First-principles data

V2WCo (space group P4/mmm) by DFT (r2SCAN) -> calculated band gap 0.00 eV
O8 Sr2 Tl3 Y1 (space group P21/m) by hybrid DFT (HSE06) -> calculated band gap 2.05 eV